| Formula | Symmetry | Method | Remark | Net magnetic moment [μB per atom] |
|---|---|---|---|---|
| scandium magnesium oxide (Sc6Mg2O) | No. 225 | DFT (PBEsol) | - | 0.00 |
| barium tin oxide (Ba11SnO12) | No. 8 | DFT (PBEsol) | - | 0.00 |
| thallium copper titanium telluride (TlCuTiTe3) | No. 63 | DFT (r2SCAN) | the magnetic order is undecided | 0.00 |
| vanadium rhenium carbide (V2ReC) | No. 194 | DFT (r2SCAN) | - | 0.00 |
| Nb3MoB8 | P6/mmm | DFT (r2SCAN) | - | 0.00 |
| BN | F-43m | DFT (r2SCAN) | - | 0.00 |
| zirconium rhenium osmium silicide (Zr3ReOsSi2) | No. 109 | DFT (r2SCAN) | - | 0.00 |
| Ba2TiSnO6 | Fm-3m | DFT (r2SCAN) | - | 0.00 |
| Ta2VCr3 | P63/mmc | DFT (r2SCAN) | - | 0.00 |
| scandium magnesium oxide (Sc3MgO) | No. 156 | DFT (r2SCAN) | the magnetic order is undecided | 0.00 |
| titanium vanadium carbide (Ti3V5C3) | No. 123 | DFT (r2SCAN) | - | 0.00 |
| ScInTeO6 | No. 150 | r2SCAN+rVV10 | - | 0.00 |
| zirconium silicide (Zr2Si) | No. 140 | DFT (r2SCAN) | - | 0.00 |
| scandium cadmium nitride (Sc6Cd2N) | No. 225 | DFT (r2SCAN) | the magnetic order is undecided | 0.08 |
| ZrNb2AlC2 | P63/mmc | DFT (r2SCAN) | - | 0.00 |
| strontium lead titanium oxide (Sr4PbTi3O12) | No. 4 | DFT (PBEsol) | - | 0.00 |